Calculated properties

Compound & Space group & Case & Functional & Remark & d$_{min}$(Li–F) at peak stress (neighbor pairs of the unstrained lattice) [Å] & Maximum Li–F bond length at peak stress (bonds as defined in the unstrained crystal) [Å] \\
\hline
FLi & Fm-3m, No. 225 & tensile axis ∥ [110], all other σ$_{ij}$ = 0 & r²SCAN & past the first instability in r2SCAN & 1.86 & 2.27 \\